At the DFT-r2SCAN level, a CoFe4Th(21-30) slab (P-6m2) shows a surface energy σ of 2.00 J/m^2.
At the DFT-r2SCAN level, the (111) surface of NaFe4Sb12 (Im-3) shows a surface energy σ of 0.82 J/m^2.
According to r²SCAN+rVV10, the (211) surface of In2Ga (I4/mcm) (remark: perhaps lowered by a distortion) has a surface energy σ of 0.56 J/m^2.
According to DFT-r2SCAN, a hcp gadolinium(10-11) slab (P63/mmc) has a surface energy σ of 0.95 J/m^2.
According to DFT-r2SCAN, the (001) surface of Y2Ge2O7 (P43212) has a surface energy σ of 1.16 J/m^2.
At the DFT-r2SCAN level, an Al3Zr5(310) slab (I4/mcm) shows a surface energy σ of 1.92 J/m^2.
At the DFT-r2SCAN level, a CrHgTeO6(112) slab (C2/c) shows a surface energy σ of 0.52 J/m^2.
At the r²SCAN+rVV10 level, an In2TiMg(211) slab (P4/mmm) shows a surface energy σ of 1.23 J/m^2.
According to DFT-r2SCAN, an ordered Ga0.25Al0.75As(210) slab (P-43m) has a surface energy σ of 1.01 J/m^2.
According to DFT-r2SCAN, an ordered PdIn0.5Ga0.5(11-20) slab (P63/mmc) has a surface energy σ of 1.25 J/m^2.
At the r²SCAN+U+rVV10 level, a Mn2PbCl6(10-11) slab (P-31m) shows a surface energy σ of 0.31 J/m^2.
At the DFT-r2SCAN level, an InZnLiF6(10-10) slab (P321) shows a surface energy σ of 0.68 J/m^2.
According to DFT-r2SCAN, a Ga3Pt4La2(111) slab (Cmce) has a surface energy σ of 1.16 J/m^2.
At the DFT-r2SCAN level, a Nb2ScB6(20-21) slab (P6/mmm) shows a surface energy σ of 2.87 J/m^2.
At the DFT-r2SCAN level, a Cd7CaO8(11-20) slab (P-6m2) shows a surface energy σ of 0.92 J/m^2.
At the DFT-r2SCAN level, an AlCaSiO4F(100) slab (C2/c) shows a surface energy σ of 0.98 J/m^2.
At the DFT-r2SCAN level, a PdHf2(107) slab (I4/mmm) shows a surface energy σ of 1.94 J/m^2.
At the DFT-r2SCAN level, an Al4CdAs4S(11-23) slab (R3m) (remark: may be polar) shows a surface energy σ of 0.89 J/m^2.
At the r²SCAN+U level, the (110) surface of BeGeN2 (Pna21) shows a surface energy σ of 2.10 J/m^2.
At the DFT-r2SCAN level, the (010) surface of Zn2GeSiN4 (Pmn21) shows a surface energy σ of 1.33 J/m^2.
According to r²SCAN+rVV10, an AlTl2Ca7O2(011) slab (Amm2) has a surface energy σ of 0.96 J/m^2.
According to DFT-r2SCAN, an AlFe3Sc2(11-23) slab (P63/mmc) has a surface energy σ of 1.92 J/m^2.
According to DFT-r2SCAN, the (100) surface of Ta4CN (C2/m) has a surface energy σ of 3.08 J/m^2.
According to DFT-r2SCAN, a C54-titanium disilicide(011) slab has a surface energy σ of 2.01 J/m^2.